First-principles data

Interstitial Cu in rutile TiO2 in P42/mnm was studied in DD-RSH-CAM (remark: a lower state may be missing; this method missed its lab check on levels), where its emission FWHM at 300 K for electron capture in charge state +3 equals 0.75 eV. Within HSE, a C dangling bond backed by three Si near the nitrided SiO<sub>2</sub>/4H-SiC interface on the polar faces (1.0 Å into the 4H-SiC from interface 2, the C face, (000-1), of 4H-SiC against nitrided SiO2) (remark: one site in one model; this method failed its lab check) is found to have an E<sub>t</sub> − E<sub>v</sub> (0/-1), 4H-SiC of 1.71 eV. A Cr atom occupying a Zn lattice site in ZnO was studied in r2SCAN with HSE06 band edges (remark: such peaks were too low in GaN; this method missed its lab check on levels), where its emission peak energy for radiative hole capture in charge state +1 equals 0.82 eV. The etch step (*Si)2(*SiH)Si(NH2) + HBr(g) → (*Si)2(*SiH)SiBr + NH3(g) (HBr replacing NH2) on Si(100)-(2×1), with one NH2 and one H on each dimer, and every NH2 on the same side of the row (1.18 nm² cell) was studied in r2SCAN+rVV10, where its length of the new silicon–bromine bond in the reaction product equals 2.28 Å. Within HSE06 on r2SCAN geometries, an O atom (bonded to 1 In and 3 Zn; 2.82 Å from the defect) at an O vacancy holding two H (charge 0; as two H on metals; the missing O was bonded to 1 In, 1 Ga and 1 Zn; nearest metals Zn at 1.5 Å, Ga at 2.0 Å, In at 2.2 Å, Ga at 2.8 Å and Zn at 3.7 Å) in amorphous In-Ga-Zn oxide (In:Ga:Zn = 2:1:1) (remark: such values missed their lab check; a learned potential made the glass) is found to have a nuclear quadrupole coupling constant C_Q of ¹⁷O of -2.19 MHz. atomic H adsorbed on Mo(321) was studied in optB88-vdW//rev-vdW-DF2 (remark: the same calculation in rev-vdW-DF2 missed its lab check), where its ΔE<sub>f</sub> (vs. H<sub>2</sub>(g)) equals -0.75 eV. the gas-phase ion-pair formation e⁻ + AsCl2(NHtBu) → AsCl2⁻ + NHtBu⁺ (rearranged) + e⁻ was studied in PBE0-D3(BJ)//ωB97X-D3(BJ) (remark: not checked against measurements; a ground state's spin is unsure), where its thermochemical threshold at 0 K equals 6.02 eV. decomposition of surface-bound SiH<sub>2</sub>OC(CH<sub>3</sub>)(CHC(CH<sub>3</sub>)(O)) to adsorbed acetylacetonate and adsorbed SiH<sub>2</sub> on iridium (111) (acac: acetylacetonate) was studied in harmonic transition-state theory on optB88-vdW//rev-vdW-DF2 (remark: the same calculation in rev-vdW-DF2 missed its lab check on barriers; only an estimate, as no saddle converged; further bonds break past the saddle), where its log10 of the site-normalized backward rate constant in s⁻¹ at unit coverages, 300 °C equals 13.0. the gas-phase dissociative electron attachment e⁻ + HfH(iPr)3 → HfH(iPr)2⁻ + iPr was studied in PBE0-D3(BJ)//ωB97X-D3(BJ) (remark: not checked against measurements), where its thermochemical threshold at 0 K equals 2.73 eV. a metal–insulator–metal stack (P42/nmc HfO<sub>2</sub> (100) film, CoSi<sub>2</sub> (001) electrodes with Si termination, short-circuited) (8 cation planes thick, clamped to the polar phase's lattice, pseudocubic indices, fourfold axis in the plane along the polar phase's long axis, fluorite-type CoSi2 strained to fit the film, abrupt single-domain model) was studied in PBEsol with a finer k-mesh on r2SCAN+rVV10 geometries (remark: the same calculation in HSE06 missed its lab check; the electrode is strained by up to 5.6%; the film's middle turned polar), where its electron injection barrier (average of top and bottom contacts) equals 1.66 eV and its mean Schottky barrier for holes at the two interfaces equals 2.68 eV. Within r2SCAN + T-matrix, a Pt atom occupying an Al lattice site in AlN (uncharged, 3 unpaired e⁻) (remark: not checked against measurements; leaves out scattering by the defect's spin or reorientation) is found to have a phonon-scattering resonance frequency f<sub>res</sub> of 2.3 THz. Within PBEsol on HSE06 geometries, an N dangling bond (backed by three Ga) (charge 0; spin moment 1 μB; 1.0 Å into the GaN from the interface at the N face (000-1) of GaN; nearest its centre are N at 0.0 Å, Ga at 1.9 Å and Ga at 1.9 Å) in a stack of SiO<sub>2</sub> on polar-face GaN (remark: atoms' shifts narrowly missed their lab check; one small model of the interface) is found to have an initial-state N 1s XPS shift produced by the defect at a single atomic site 0.0 Å from its center of 0.47 eV, a defect-induced Ga 2p XPS binding energy shift in the initial-state approximation, averaged over the 2 atoms forming the lower-valued of 2 sets located 1.9 Å from the center of the defect of -0.07 eV, an initial-state ΔBE(Ga 2p) due to the defect (single atom, higher ΔBE of 2 site types 1.9 Å from defect center) of -0.01 eV, an initial-state contribution to the defect-induced N 1s binding-energy shift ΔE<sub>B</sub> of an individual atom 2.9 Å from the defect center (algebraically lower of 2 distinct shifts at that distance) of 0.01 eV, an initial-state ΔBE(N 1s) due to the defect (single atom, higher ΔBE of 2 site types 2.9 Å from defect center) of 0.07 eV and an initial-state Ga 2p XPS shift produced by the defect at a single atomic site 2.9 Å from its center of -0.01 eV.